zinc-blende HgSe in F-43m | vdW-DF3-opt2 | density: 7.80 g cm⁻³ | E_compound − E_competing phases: 19 meV/atom | electronic DOS g(EF): 0.02 per eV per atom [observed: density 8.24 g/cm³ (zincblende)]
sulvanite-type Cu3VTe4 in P-43m | DFT-r2SCAN | density: 6.05 g cm⁻³ | E_compound − E_competing phases: -49 meV/atom | atomization energy per atom: 3.48 eV atom⁻¹
AgP2Se6V in P1 | r2SCAN+rVV10 | density: 4.91 g cm⁻³ | E_compound − E_competing phases: -24 meV/atom | atomization energy per atom: 3.51 eV atom⁻¹
PaOs2 in Fd-3m | DFT-r2SCAN | density: 18.86 g cm⁻³ | E_compound − E_competing phases: 49 meV/atom | atomization energy per atom: 7.82 eV atom⁻¹ | electronic DOS g(EF): 1.90 per eV per atom
AlGaNi2 in Fm-3m | DFT-r2SCAN | density: 7.53 g cm⁻³ | E_compound − E_competing phases: 18 meV/atom | atomization energy per atom: 4.46 eV atom⁻¹ | electronic DOS g(EF): 0.41 per eV per atom
Al12Hf8Ta5Ti3 in P6mm | DFT-r2SCAN | density: 9.42 g cm⁻³
Ba6CoO18Ta3Y2 in R-3 | r2SCAN+rVV10 | density: 7.07 g cm⁻³ | E_compound − E_competing phases: 27 meV/atom | atomization energy per atom: 6.75 eV atom⁻¹
GePoO4 in I41/a | DFT-r2SCAN | density: 8.10 g cm⁻³ | E_compound − E_competing phases: 13 meV/atom | atomization energy per atom: 4.35 eV atom⁻¹
Nb9AuIn in I4mm | DFT-r2SCAN | density: 9.46 g cm⁻³ | E_compound − E_competing phases: 57 meV/atom | atomization energy per atom: 5.82 eV atom⁻¹ | electronic DOS g(EF): 0.84 per eV per atom
AlLa4O12Sc3 in P21/c | DFT-r2SCAN | density: 5.92 g cm⁻³ | E_compound − E_competing phases: 27 meV/atom | atomization energy per atom: 7.03 eV atom⁻¹
Na2Si2O5 in P21/c | DFT-r2SCAN | density: 2.60 g cm⁻³ | E_compound − E_competing phases: -11 meV/atom | atomization energy per atom: 5.58 eV atom⁻¹ [observed: density 2.567 g/cm³ (β, X-ray density, X-ray diffraction)]
wurtzite AlP in P63mc | DFT-r2SCAN | density: 2.34 g cm⁻³ | E_compound − E_competing phases: 5 meV/atom | atomization energy per atom: 4.23 eV atom⁻¹ [observed: AlP (F-43m): cohesive energy 198 kcal/mol; AlP (zincblende, F-43m): density 2.42 g/cm³ (298 K)]
CuIr2PtSn4SrTa3 in R3m | DFT-r2SCAN | density: 11.32 g cm⁻³ | atomization energy per atom: 5.71 eV atom⁻¹
BaCaCu4O8 in Cmmm | DFT-r2SCAN | density: 4.68 g cm⁻³ | E_compound − E_competing phases: 54 meV/atom | atomization energy per atom: 4.45 eV atom⁻¹
Al2FeGaO6 in R3 | r2SCAN+U | density: 4.99 g cm⁻³ | E_compound − E_competing phases: 30 meV/atom
modified spinel magnesium orthosilicate | DFT-r2SCAN | density: 3.47 g cm⁻³ | E_compound − E_competing phases: 38 meV/atom | atomization energy per atom: 5.82 eV atom⁻¹ [observed: density 3.47 g/cm³ (β, 298 K)]